| formula | symmetry | theory | result |
|---|---|---|---|
| AgAuLa | Pmma | r²SCAN | mean Bader charge (La) 1.58 e; mean Bader charge (Ag) -0.58 e; mean Bader charge (Au) -1.00 e |
| Mg2Pt3Sb3V | Cc | r²SCAN | mean Bader charge (Mg) 1.64 e; mean Bader charge (V) 1.30 e; mean Bader charge (Pt) -1.64 e; mean Bader charge (Sb) 0.11 e |